Computed values

Q: What does r2SCAN meta-GGA give for ScMgRh₄Ga₂ (space group P4/mmm)?
A: The elastic constant (C11) is 297 GPa, the elastic constant (C12) is 113 GPa, the elastic constant (C13) is 122 GPa, the elastic constant (C33) is 289 GPa, the elastic constant (C44) is 91.1 GPa and the elastic constant (C66) is 86.9 GPa.